First-principles data

crystal; functional; remark; result
P-31m SrSb2O6(11-20) on P-3m1 La2O2Se(0001); r2SCAN+rVV10; -; "work of interfacial separation 1.68 J/m^2; minimum atom–atom distance between film and substrate 1.96 Å; interfacial dipole energy 1.39 eV"
interface between a-Ge0.5Nb0.5O1.93N0.21 and 4H-SiC; r2SCAN with hybrid band edges; a learned potential made the glass; VBO (4H-SiC relative to Ge0.5Nb0.5O1.93N0.21) 2.19 eV
BaTiO3/YSc0.5In0.5O3 on Ba0.5Sr0.5TiO3(001); a dielectric-dependent hybrid+SOC; -; "VBO (BaTiO3 relative to YSc0.5In0.5O3) 0.498 eV; calculated band gap Eg of BaTiO3 3.20 eV; calculated band gap Eg of YSc0.5In0.5O3 6.50 eV"
Nb5Se4(110) (I4/m) on top of Ti5Se4(110) (I4/m), coincidence cell 2; r2SCAN+rVV10; -; "work of interfacial separation 1.18 J/m^2; minimum atom–atom distance between film and substrate 2.44 Å; work function of Nb5Se4 minus that of Ti5Se4 0.275 eV"